DFT results

When hexagonal Y₃Ni₂CuAl₃ (10-10) in P-62m, hexagonal (18.1 Å thick film) is calculated with r2SCAN, the surface energy is 1.62 J/m2.
When tetragonal Y₂Ni₄AlSi₃ in P-4m2, tetragonal is calculated with r2SCAN, the a-axis length is 3.939 Å and the lattice parameter c is 9.651 Å.
We ran PET-OMat-S (machine-learned potential) on Pd12AlCd3 in Im-3m and found that its volume per atom is 16.0 A^3/atom.
When S substituting for Te (site 1 of 4) in NbWMo2Te8 in P-6m2 (1 in 32) is calculated with LDA (remark: doubtful: the cells may differ in a second way, such as a distortion that only some of them made, so their differences needn't come from the stated change), the near-Fermi-level density of states (DOS, window half-width ≈ 0.4 eV) is 0.325 states/eV per atom.
When orthorhombic Hf₂AlSi₂ (100) in Immm, orthorhombic (5.7 Å thick film) is calculated with HISS, the calculated energy gap is 0.00 eV.
When a sheet of AgNCO in P21/m (3 layers) is calculated with LDA, the calculated energy gap is 2.95 eV.
We ran PBEsol on rhombohedral BaSrMgPd in R3m, rhombohedral and found that its B_0 is 19 GPa.
We ran HISS on an In-for-Rh substitution in orthorhombic BaSr₂RhO₅ in Immm, orthorhombic (site fraction 1/4) and found that its total spin magnetic moment of the cell is 4 μB and its largest local spin magnetic moment μ_spin is 1.194 μB.
We ran PBEsol on Re substituting for Al (4-fold site) in Ca2Al2O5 in Ima2 (1 in 8) and found that its total spin magnetic moment of the cell is 2 μB.
We ran HSE06 on orthorhombic tristrontium diarsenide (010) in Immm, orthorhombic (6.0 Å thick film) and found that its IP is 3.24 eV.
We ran HSE06 on trigonal In₅AlAs₆ (10-10) in P31m, trigonal (19.1 Å thick film) and found that its surface energy is 0.49 J/m2.
We ran r2SCAN on triclinic InSb₂Se in P-1, triclinic and found that its calculated minimum vertical band gap is 0.935 eV.
We ran vdW-DF-C09 on rhombohedral In₃Se₄ in R-3m, rhombohedral (remark: doubtful) and found that its near-Fermi-level density of states (DOS, window half-width ≈ 0.4 eV) is 0.224 states/eV per atom.
When monoclinic ordered GeS₀.₅Te₀.₅ (010) in P2₁/m, monoclinic (8.0 Å thick film) is calculated with SevenNet-l3i5 (machine-learned potential), the surface energy is 0.09 J/m2.
We ran r2SCAN on the (110) surface of USb in Pm-3m (15.6 Å film) and found that its work function φ is 3.93 eV.
When a neutral missing Co atom in cubic ScCoCuSn in F-43m, cubic (periodic cell with 32 atoms) is calculated with r2SCAN, the mean outward relaxation of the nearest neighbours around the defect is 0.005 Å and the largest displacement of a host atom is 0.040 Å.
When tetragonal MnGe₂ in I4/mcm, tetragonal is calculated with PBEsol, the near-Fermi-level density of states (DOS, window half-width ≈ 0.4 eV) is 0.674 states/eV per atom, the electron spin polarization in an energy window around E_F is 7.43 % and the largest local spin magnetic moment μ_spin is 1.525 μB.
We ran PBEsol on tetragonal Cs₂CaCl₂I₂ in I4/mmm, tetragonal (remark: without LO-TO splitting) and found that its highest-frequency Γ mode without LO–TO splitting is 244 1/cm.
When a Sb-for-Se substitution in monoclinic Ag₂HgSiS₂Se₂ in C2, monoclinic (site fraction 1/8) is calculated with HSE06 (remark: doubtful: a missing or small moment may come from starting with too little spin, or none), the calculated largest gap near E_F is 0.320 eV, the calculated E_LUMO − E_HOMO is 0.000 eV, the total spin magnetic moment of the cell is 0.000 μB and the largest local spin magnetic moment μ_spin is 0.000 μB.
We ran LDA on La2Al2PbGe3 in P3m1 and found that its E_f is -0.46 eV/atom.
When Mg2BeCd3Te6 in P3m1 is calculated with BEEF-vdW, the E_f is -0.52 eV/atom.
When a neutral Ti vacancy (site 2 of 2) in Ti3Sb in I4/mmm (36-atom cell) is calculated with PBEsol+DMFT, the maximum long-time d-shell magnetic moment in the paramagnetic phase is 0.588 μB and the largest instantaneous d-shell magnetic moment is 1.758 μB.
We ran rVV10 on a neutral missing Se atom (site 3 of 4) in trigonal TiPt₃Se₈ in P-3m1, trigonal (periodic cell with 36 atoms) and found that its near-Fermi-level density of states (DOS, window half-width ≈ 0.4 eV) is 0.384 states/eV per atom.
We ran PBEsol on an O-for-N substitution (site 1 of 2) in hexagonal Ta₄CN₃ in P-6m2, hexagonal (site fraction 1/12) and found that its near-Fermi-level density of states (DOS, window half-width ≈ 0.4 eV) is 0.290 states/eV per atom.